DFT results

crystal  system  functional  metastable acceptor ionization energy (0/-) [eV]  metastable (-/2-) defect level above the top of the valence band [eV]
m-HfO₂  Ca-N pair (CaHf–NO)  r²SCAN  1.76  1.43